DFT results

r2SCAN+rVV10 gives a neutral Se vacancy in PbMgSeTe [R3m] (28-atom cell, from the pure elements) (remark: doubtful: it includes the strain energy of another functional's geometry) an E_form of 3.06 eV. PET-OMAD-S+D3(BJ) (machine-learned potential) predicts that the (010) surface of ScIn2AlN4 [Cm] (5.1 Å film) has a γ_surf of 1.97 J/m^2. HSE06@PBE predicts that a sheet of CaBiS2F has a calculated band gap of 1.39 eV. LDA gives a sheet of Ni2Cl3Br [C2/m] (1 layer) a hole effective mass (harmonic mean over directions) of 0.755 mₑ and a highest spin magnetic moment among all atomic sites of 1.376 μ_B. mBJ gives indium on the silicon site (site 2 of 3) in GeSi5C5Sn [R3] (1/10 substitution) a calculated maximum gap around the Fermi energy of 1.596 eV and a calculated electronic gap between occupied and empty levels of 0.000 eV. PBE gives the (11-20) surface plane of VNb2HfC4 [R3m] (thickness t = 4.7 Å) a γ_surf of 3.18 J/m^2. PET-OMat-S (machine-learned potential) predicts that a sheet of WTaS4 [C2/m] (number of layers: 1) (remark: doubtful: it includes the strain energy of another functional's geometry) has a formation enthalpy of -0.94 eV atom⁻¹. PBEsol predicts that phosphorus on the tellurium site (site 3 of 6) in a sheet of BiSb3Te6 (1/18 substitution) has a substitution energy E_sub of 0.86 eV. PBEsol predicts that a neutral lead-on-zirconium antisite defect in a sheet of ZrPbS2F2 (24-site supercell) (remark: doubtful) has a work function φ of 7.00 eV. PBE0@PBE predicts that the (001) surface of NaPF6 [Fm-3m] (7.8 Å film) has a calculated band gap of 10.31 eV. LDA gives BaSrScTaO6 [F-43m] a bulk modulus K of 179 GPa. r2SCAN predicts that the (010) surface of SnGe2SeTe2 [Cm] (8.3 Å film) has an IP of 4.78 eV. PW91 gives WTaS2Se2 [P3m1] a DOS within ~0.4 eV of EF of 0.347 states/eV per atom. LAK predicts that Ta2HfC3 [P2/m] has a DOS within ~0.4 eV of EF of 0.261 states/eV per atom. PBE gives MgCdTe2 [R3m] a V/N of 35.3 Å³/atom. rev-vdW-DF2 predicts that NbTiN2 [P-6m2] has a DOS within ~0.2 eV of EF of 0.482 states/eV per atom and an average Fermi velocity of 3.508 10⁵ m/s.